First-principles data

Within HSE06@PBE, cadmium gallium tin oxide (Cd3Ga2SnO8) (space group Cm, No. 8) is found to have a theoretical band gap of 2.12 eV.